Simulation summary

V₈GaC₄ (P1̄) was studied in HSEsol, where its density of electronic states g(E) within roughly 0.4 eV on either side of the Fermi level equals 0.448 states/eV per atom.
Cd₄FeOSe₄ (I4̄) was studied in r2SCAN meta-GGA (remark: doubtful: the run may have ended in a false, metastable or unconverged electronic or spin state), where its density of electronic states g(E) within roughly 0.4 eV on either side of the Fermi level equals 0.283 states/eV per atom and its spin polarization around the Fermi energy equals -96.80 %.
Within r²SCAN+D3(BJ)-ATM+SOC, a Mg(In) center in BaAuIn₂Ge (I4mm) (substitution level 1/10) is found to have a density of electronic states g(E) within roughly 0.4 eV on either side of the Fermi level of 0.329 states/eV per atom.
A Pd(Au)× center (next to 4 Au and 8 Pd) in Pd₃Au₄ (Immm) (35 atoms per supercell) was studied in r2SCAN meta-GGA, where its density of electronic states g(E) within roughly 0.4 eV on either side of the Fermi level equals 0.731 states/eV per atom.